Calculated properties

When polar orthorhombic (Pca21) HfO2 with Y on 6.25% of the cation sites and compensating vacancies on 1.56% of the O sites ((111) film at +1% biaxial strain, one quasi-random Hf30Y2O63 cell, single domain, axis 1 the long one and 3 along the polarization as counted from fluorite) is calculated with r2SCAN+rVV10, the clamped-ion piezoelectric constant e33 is 0.57 C m⁻², the internal-strain contribution to the piezoelectric constant e33 is -1.81 C m⁻² and the C33 at fixed internal atomic coordinates is 433 GPa. We ran RPBE//rev-vdW-DF2 on cyclo[CH$_2$CH$_2$CH$_2$CHCH]* ⟶ cyclo[CH$_2$CH$_2$CHCHCH]* + H* on CoSi$_2$(111) with Si termination (remark: the reactant is unbound in this method, so this means little) and found that its barrier height from the adsorbed reactant to the transition state is 0.78 eV. We ran r2SCAN on r2SCAN+rVV10 geometries on a substrate-free ZrO$_2$ film 6 cation layers thick, cut parallel to the (001) plane of the monoclinic P21/c crystal (pristine surfaces, 2D lattice optimized, areas of the initial as-cut cell) (remark: not checked against measurements; the film left that phase as it relaxed, and what it became depends on the search) and found that its surface excess energy per unit area relative to the parent crystal, averaged over both sides is 1.115 J m-2, its energy with respect to the bulk monoclinic (P21/c) phase is 311.4 meV per cation and its vacuum-level difference ΔE$_{vac}$ between the two sides (absolute value) is 0.00 eV. When GaN (wurtzite), Mg content 8.33% and Ti content 8.33% of cation sites (fully relaxed, single Ga$_{40}$Mg$_4$Ti$_4$N$_{48}$ SQS) is calculated with DFT-HSE06 (remark: this method missed its lab check), the computed bandgap (counting any defect levels) is 3.08 eV. When bis(ethylcyclopentadienyl)ruthenium adsorbed on a full inhibitor layer of butyltrihydroxysilane (bound by Si(nBu)(OH)3 + NH2* → SiC4H11O3* + NH3; 3.4 per nm²) on a-Si$_3$N$_4$ slab terminated by NH$_2$ (4.3 nm⁻²) and NH (4.3 nm⁻²) (1.16 nm² supercell) is calculated with optB88-vdW//r2SCAN+rVV10 (remark: not checked against measurements; one patch of a glass that a learned potential made; the slab has a lower form), the molecular ΔE$_{ads}$ (negative for binding) is -1.24 eV. When the gas-phase DI channel e⁻ + ZnCl$_2$(PH$_3$) → 2e⁻ + ZnCl(PH$_3$)⁺ + Cl is calculated with ωB97M-V//ωB97X-D3(BJ) (remark: not checked against measurements), the minimum energy thermochemically required for the reaction at 0 K is 10.70 eV. When $\mathrm{Mg_{Ga}}$-$\mathrm{O_{N}}$ in wurtzite GaN (charge 0, atom: O with 3 Ga at 1.99 to 2.00 Å and 1 Mg at 2.05 Å, part of the defect) is calculated with HSE06 ΔSCF on r2SCAN geometries (remark: such values missed their lab check), the O 1s core-level shift with respect to O_N in the +1 charge state is -0.59 eV. When $\mathrm{C_{O}}$ in beta-Ga$_2$O$_3$ (charge -2, at a 4-fold site of O, Cs symmetry, local vibrational mode: the only one, mainly a stretch of Ga-C) is calculated with PBEsol at r2SCAN's lattice (remark: its lab check passed, but had no case like this), the harmonic wavenumber ν̃ is 900 cm^-1.